DFT results

We ran r²SCAN+rVV10 on tetragonal (P42/nmc) ZrO2 with Si on 12.5% of the cation sites, with the dopants filling adjacent cation planes in turn, normal to the polar phase's c axis (stress-free, Zr28Si4O64 cell) (remark: this method missed its lab check; the monoclinic phase is strongly distorted) and found that its ΔE vs. monoclinic (P2_1/c) is -93.3 meV per formula unit.

When tetragonal (P42/nmc) Hf0.5Zr0.5O2 with Y on 9.38% of the cation sites and P on 9.38% of the cation sites (stress-free, one quasi-random Hf13Zr13Y3P3O64 cell) is calculated with LDA (remark: the same calculation in r2SCAN+rVV10 missed its lab check; a more distorted form of the stress-free monoclinic phase is lower; the tetragonal cell is distorted, and is tetragonal only on average), the ΔE vs. monoclinic (P2_1/c) is -122.8 meV per formula unit.

When antipolar Pbca-ZrO$_2$ with 37.5% of the host cations replaced by tin (fully relaxed, single Zr$_{20}$Sn$_{12}$O$_{64}$ SQS) is calculated with r2SCAN (remark: not checked against measurements; the monoclinic phase is strongly distorted), the ΔE vs. monoclinic (P2_1/c) is 77.9 meV per formula unit.

We ran PBEsol on ZrO$_2$ in the tetragonal P42/nmc phase with 12.5% gallium and 12.5% niobium substitution on the cation sublattice (fully relaxed, single Zr$_{24}$Ga$_4$Nb$_4$O$_{64}$ SQS) (remark: the same calculation in r2SCAN+rVV10 missed its lab check; the tetragonal cell is distorted, and is tetragonal only on average) and found that its ΔE vs. monoclinic (P2_1/c) is 31.5 meV per formula unit.

We ran PBEsol on antipolar Pbca-HfO$_2$ with 37.5% of the host cations replaced by titanium (fully relaxed, single Hf$_{20}$Ti$_{12}$O$_{64}$ SQS) (remark: not checked against measurements) and found that its ΔE vs. monoclinic (P2_1/c) is 82.3 meV per formula unit.

We ran HSE06 on r²SCAN+rVV10 geometries on antipolar orthorhombic (Pbca) ZrO2 with Ge on 12.5% of the cation sites, with the dopants filling adjacent cation planes in turn, normal to the polar phase's b axis (stress-free, Zr28Ge4O64 cell) (remark: not checked against measurements; the monoclinic phase is strongly distorted) and found that its ΔE vs. monoclinic (P2_1/c) is 113.4 meV per formula unit.

When tetragonal P42/nmc ZrO$_2$ with Ge substituting 18.8% of the cations (fully relaxed, single Zr$_{26}$Ge$_6$O$_{64}$ SQS) is calculated with LDA (remark: the same calculation in r2SCAN+rVV10 missed its lab check; the monoclinic phase is strongly distorted), the ΔE vs. monoclinic (P2_1/c) is -28.6 meV per formula unit.

We ran HSE06 on r²SCAN+rVV10 geometries on tetragonal (P42/nmc) ZrO2 with La on 12.5% of the cation sites and compensating vacancies on 3.12% of the O sites, with the dopants filling adjacent cation planes in turn, normal to the polar phase's c axis (stress-free, Zr28La4O62 cell) (remark: the same calculation in r2SCAN+rVV10 missed its lab check; the tetragonal cell is distorted, and is tetragonal only on average) and found that its ΔE vs. monoclinic (P2_1/c) is -24.2 meV per formula unit.

When tetragonal (P42/nmc) Hf0.5Zr0.5O2 with Ge on 25% of the cation sites (stress-free, one quasi-random Hf12Zr12Ge8O64 cell) is calculated with PBEsol (remark: the same calculation in r2SCAN+rVV10 missed its lab check; the monoclinic phase is strongly distorted; the tetragonal cell is distorted, and is tetragonal only on average), the ΔE vs. monoclinic (P2_1/c) is 6.2 meV per formula unit.

We ran r2SCAN on antipolar Pbca-HfO$_2$ with 12.5% of the host cations replaced by carbon (fully relaxed, single Hf$_{28}$C$_4$O$_{64}$ SQS) (remark: not checked against measurements) and found that its ΔE vs. monoclinic (P2_1/c) is 91.1 meV per formula unit.

We ran r²SCAN+rVV10 on antipolar orthorhombic (Pbca) ZrO2 with Ge on 12.5% of the cation sites (stress-free, one quasi-random Zr28Ge4O64 cell) (remark: not checked against measurements; the monoclinic phase is strongly distorted) and found that its ΔE vs. monoclinic (P2_1/c) is 62.6 meV per formula unit.

We ran r2SCAN on the antipolar Pbca phase of ZrO$_2$ with Li substituted on 6.25% of the cation sites and 4.69% of the O sites vacant for charge compensation (fully relaxed, single Zr$_{30}$Li$_2$O$_{61}$ SQS) (remark: not checked against measurements) and found that its ΔE vs. monoclinic (P2_1/c) is 44.0 meV per formula unit.

When Hf$_{0.5}$Zr$_{0.5}$O$_2$ in the tetragonal P42/nmc phase with 9.38% aluminum and 9.38% phosphorus substitution on the cation sublattice (fully relaxed, single Hf$_{13}$Zr$_{13}$Al$_3$P$_3$O$_{64}$ SQS) is calculated with PBEsol (remark: the same calculation in r2SCAN+rVV10 missed its lab check; the tetragonal cell is distorted, and is tetragonal only on average), the ΔE vs. monoclinic (P2_1/c) is -62.9 meV per formula unit.

When HfO$_2$ (Pbcn, SG 60) with tin at 37.5% of cation sites (fully relaxed, single Hf$_{20}$Sn$_{12}$O$_{64}$ SQS) is calculated with r²SCAN+rVV10 (remark: not checked against measurements; the monoclinic phase is strongly distorted), the ΔE vs. monoclinic (P2_1/c) is -19.8 meV per formula unit.

We ran r²SCAN+rVV10 on tetragonal P42/nmc ZrO$_2$ with Si substituting 18.8% of the cations (fully relaxed, single Zr$_{26}$Si$_6$O$_{64}$ SQS) (remark: this method missed its lab check; the monoclinic phase is strongly distorted; a more distorted form of the stress-free monoclinic phase is lower; the tetragonal cell is distorted, and is tetragonal only on average) and found that its ΔE vs. monoclinic (P2_1/c) is -73.4 meV per formula unit.

We ran PBEsol on tetragonal P42/nmc Hf$_{0.5}$Zr$_{0.5}$O$_2$ with Si substituting 18.8% of the cations (fully relaxed, single Hf$_{13}$Zr$_{13}$Si$_6$O$_{64}$ SQS) (remark: the same calculation in r2SCAN+rVV10 missed its lab check; the monoclinic phase is strongly distorted; the tetragonal cell is distorted, and is tetragonal only on average) and found that its ΔE vs. monoclinic (P2_1/c) is -17.6 meV per formula unit.

When Si-substituted tetragonal HfO$_2$ (P42/nmc) with a dopant cation fraction of 12.5% and dopant clustering on neighboring sites (Hf$_{28}$Si$_4$O$_{64}$ cell at its equilibrium lattice parameters) is calculated with r²SCAN+rVV10 (remark: this method missed its lab check; the monoclinic phase is strongly distorted; the tetragonal cell is distorted, and is tetragonal only on average), the ΔE vs. monoclinic (P2_1/c) is -2.2 meV per formula unit.

We ran r2SCAN on P42/nmc tetragonal ZrO$_2$, Nd on 18.8% of cation sites, compensating O vacancies on 4.69% of O sites (fully relaxed, single Zr$_{26}$Nd$_6$O$_{61}$ SQS) (remark: the same calculation in r2SCAN+rVV10 missed its lab check; the tetragonal cell is distorted, and is tetragonal only on average; nearer to cubic than to tetragonal) and found that its ΔE vs. monoclinic (P2_1/c) is -78.1 meV per formula unit.

We ran r2SCAN on tetragonal (P42/nmc) ZrO2 with Ge on 25% of the cation sites (stress-free, one quasi-random Zr24Ge8O64 cell) (remark: the same calculation in r2SCAN+rVV10 missed its lab check; the monoclinic phase is strongly distorted; the tetragonal cell is distorted, and is tetragonal only on average) and found that its ΔE vs. monoclinic (P2_1/c) is -6.2 meV per formula unit.

When Hf$_{0.5}$Zr$_{0.5}$O$_2$ (Pbcn, SG 60) with titanium at 37.5% of cation sites (fully relaxed, single Ti$_{12}$Hf$_{10}$Zr$_{10}$O$_{64}$ SQS) is calculated with r2SCAN (remark: not checked against measurements), the ΔE vs. monoclinic (P2_1/c) is 15.5 meV per formula unit.